Calculated properties

Within r²SCAN+rVV10, HfSbSe<sub>6</sub>Si (space group P-1, triclinic) is found to have a formation energy of -0.72 eV atom⁻¹.